Simulation summary

* MgHfIr2 (Fm-3m), (110) surface, 11.2 Å film: PBEsol surface energy σ 2.30 J m-2
* Ba2Mn2As2N (No. 12): r2SCAN DOS near E_F (about ±0.4 eV) 0.689 states/eV per atom